DFT results

A surface Pt atom (bonded to 9 Pt, and to Cl of the adsorbate; level with the adsorbate-free surface's top heavy atom; one of 3 alike) beside the adsorbed product of the step TiCl4 → TiCl3* + Cl* on bare Pt(111) (coverage 0.94 per nm²) was studied in PBEsol ΔSCF on r2SCAN+rVV10 geometries (remark: its lab check passed, but had no case like this; the program warned about the relaxation's electronic state; the product may have lower forms), where its Pt 4f7/2 core-level binding energy relative to E_F (calibrated against one experimental peak) equals 70.92 eV and its E_B(Pt 4f7/2) − E_B(substrate Pt 4f7/2) equals -0.15 eV.